Computed values

## InGaZnO4 in a low-density amorphous state at 5.24 g/cm³, Ga atom (bonded to 4 O; 3.78 Å from the defect) at an O vacancy with one H 3.7 Å away (charge -1; as H on metal; the missing O was bonded to 1 In and 2 Zn; the metals nearest to the vacant site are In at 1.7 Å, Zn at 1.8 Å, Zn at 1.9 Å, Zn at 2.5 Å and Zn at 3.2 Å)
DFT-r2SCAN results
remark: such values missed their lab check; a learned potential made the glass; metals trap two of the electrons, and in HSE06 such forms are almost never as stable as charge +1
C_Q(⁷¹Ga): 14.2 MHz
electric-field-gradient (EFG) asymmetry η: 0.68

## indium gallium oxide (amorphous, 1 In per 5 Ga), Ga atom (bonded to 4 O; to 5 O without the defect; 2.53 Å from the defect) at an O vacancy (charge +2; the missing O was bonded to 3 Ga; nearest metals Ga at 1.8 Å, Ga at 2.3 Å, Ga at 2.4 Å, Ga at 2.5 Å and In at 3.5 Å)
HSE06 on r2SCAN geometries results
remark: such values missed their lab check; a learned potential made the glass
C_Q(⁷¹Ga): -15.9 MHz

## gallium zinc oxide (amorphous, 2 Ga per 1 Zn), Ga atom (bonded to 4 O; 2.40 Å from the defect) at an O vacancy (charge +2; the missing O was bonded to 2 Ga and 1 Zn; nearest metals Ga at 1.8 Å, Zn at 2.3 Å, Ga at 2.4 Å, Ga at 3.1 Å and Ga at 3.1 Å)
HSE06 on r2SCAN geometries results
remark: such values missed their lab check; a learned potential made the glass
C_Q(⁷¹Ga): 24.5 MHz

## gallium zinc oxide (amorphous, 5 Ga per 1 Zn), Ga atom (with a share of the trapped electrons; neighbours O at 1.84, 1.97 and 1.98 Å; nearest metal Ga at 2.41 Å; 3.88 Å from the defect) at interstitial H (charge -1; as a hydroxyl; nearest metals Ga at 2.4 Å, Ga at 2.6 Å, Ga at 2.7 Å, Zn at 3.0 Å and Ga at 3.2 Å)
LAK on r2SCAN geometries results
remark: such values missed their lab check; a learned potential made the glass; metals trap two of the electrons
C_Q(⁷¹Ga): -33.7 MHz
electric-field-gradient (EFG) asymmetry η: 0.51

## amorphous In-Ga oxide (In:Ga = 3:1), Ga atom (bonded to 4 O; 3.77 Å from the defect) at an O vacancy holding one H (charge +1; as H on metal; the missing O was bonded to 4 In; nearest metals In at 2.0 Å, In at 2.2 Å, In at 2.4 Å, In at 2.6 Å and In at 3.3 Å)
DFT-r2SCAN results
remark: such values missed their lab check; a learned potential made the glass
C_Q(⁷¹Ga): -26.8 MHz
electric-field-gradient (EFG) asymmetry η: 0.78

## a-InGaZnO (In:Ga:Zn = 1:3:6), Ga atom (bonded to 5 O at 1.79 to 2.27 Å), quenched sample no. 5, free of defects
r2SCAN with semicore states results
remark: such values missed their lab check; a learned potential made the glass; the sign means little, as η is near 1
C_Q(⁷¹Ga): 29.6 MHz

## amorphous In-Ga oxide (In:Ga = 1:1), Ga atom (with a share of the trapped electrons; neighbours O at 1.88, 1.90 and 1.95 Å; nearest metal In at 2.70 Å; 4.09 Å from the defect) at interstitial H (charge -1; as a hydroxyl; nearest metals Ga at 2.3 Å, Ga at 2.5 Å, In at 2.6 Å, Ga at 2.6 Å and In at 2.9 Å)
HSE06 on r2SCAN geometries results
remark: such values missed their lab check; a learned potential made the glass; metals trap two of the electrons, and in HSE06 such forms are almost never as stable as charge +1; includes a lasting rearrangement of the glass
C_Q(⁷¹Ga): -15.0 MHz
electric-field-gradient (EFG) asymmetry η: 0.74

## glassy Ga2O3, Ga atom (with a share of the trapped electrons; neighbours O at 1.90, 1.93 and 1.97 Å; nearest metal Ga at 2.50 Å; 1.87 Å from the defect) at an O vacancy holding one H (charge -1; as H on metal; the missing O was bonded to 3 Ga; nearest metals Ga at 1.7 Å, Ga at 1.9 Å, Ga at 2.1 Å, Ga at 3.1 Å and Ga at 3.3 Å)
HSE06 on r2SCAN geometries results
remark: such values missed their lab check; a learned potential made the glass; metals trap two of the electrons; includes a lasting rearrangement of the glass
C_Q(⁷¹Ga): -28.0 MHz
electric-field-gradient (EFG) asymmetry η: 0.42

## indium gallium oxide (amorphous, 1 In per 2 Ga), Ga atom (bonded to 5 O; 2.51 Å from the defect) at interstitial H (charge +1; as a hydroxyl; nearest metals Ga at 2.5 Å, Ga at 2.7 Å, Ga at 2.7 Å, In at 2.7 Å and Ga at 3.3 Å)
LAK on r2SCAN geometries results
remark: such values missed their lab check; a learned potential made the glass
C_Q(⁷¹Ga): -11.7 MHz

## gallium zinc oxide (amorphous, 1 Ga per 2 Zn), Ga atom (bonded to 4 O at 1.84 to 1.91 Å), quenched sample no. 6, free of defects
r2SCAN with semicore states results
remark: such values missed their lab check; a learned potential made the glass
C_Q(⁷¹Ga): 16.2 MHz

## a-InGaZnO (In:Ga:Zn = 1:2:1), Ga atom (bonded to 4 O; 3.22 Å from the defect) at interstitial H (charge -1; as H on metal; nearest metals Ga at 1.6 Å, Zn at 2.1 Å, In at 2.8 Å, Zn at 3.0 Å and Zn at 3.2 Å)
LAK on r2SCAN geometries results
remark: such values missed their lab check; a learned potential made the glass; usually not the lowest form at this charge
C_Q(⁷¹Ga): -22.1 MHz

## gallium zinc oxide (amorphous, 1 Ga per 1 Zn), Ga atom (bonded to 4 O at 1.82 to 1.88 Å) (the lower in coupling of 2 such), quenched sample no. 3, free of defects
LAK on r2SCAN geometries results
remark: such values missed their lab check; a learned potential made the glass; the sign means little, as η is near 1
C_Q(⁷¹Ga): -12.2 MHz